Task: estimate the WC result for the (101) surface of PtS in P42/mmc, #131 (12.1 Å film).
Answer: CBM depth below vacuum 5.01 eV

Task: estimate the HSE03 result for the (11-20) surface of TlBiSe2 in R-3m, #166 (4.3 Å film).
Answer: CBM depth below vacuum 3.16 eV

Task: estimate the PW91 result for a two-dimensional (2D) nanosheet of MoPBr (remark: doubtful).
Answer: CBM depth below vacuum 3.31 eV

Task: estimate the DFT (PBEsol) result for a sheet of AlBN2.
Answer: CBM depth below vacuum 1.97 eV